crystal, case, functional, remark, "apparent activation barrier, referenced to the gas-phase reactant [eV]"
breakdown of Zn(C2H5)2* into Zn(C2H5)* and C2H5* on an Ru(0001) surface carrying a preadsorbed F layer of 11.8 atoms per nm², supercell area of 1.02 nm², optB88-vdW//rev-vdW-DF2, "the same calculation in rev-vdW-DF2 missed its lab check on clean surfaces' barriers; only an estimate, as no saddle converged; a reactant or product has no intact minimum", -2.11